substitutional Al at the Ru site of the Σ5 (310)[001] symmetric tilt grain boundary in CsCl-type RuAl, preferred site, one antisite in every 0.84 nm² by DFT-r2SCAN → minimum Al-Ru separation at the Al antisite 2.43 Å, nearest-neighbor Al-Al separation around the Al antisite 2.49 Å, volume of the Voronoi cell centred on the Al antisite atom 15.7 Å^3